Calculated properties

Q: What does HSE06 + spin-orbit coupling give for electrons in Ba3MoO6 (space group P21/c)?
A: The maximum power factor per unit relaxation time (PF/τ) at 300 K is 11 ×10¹⁰ W/(m K² s), the maximum power factor per unit relaxation time (PF/τ) at 600 K is 28 ×10¹⁰ W/(m K² s) and the maximum power factor per unit relaxation time (PF/τ) at 900 K is 36 ×10¹⁰ W/(m K² s).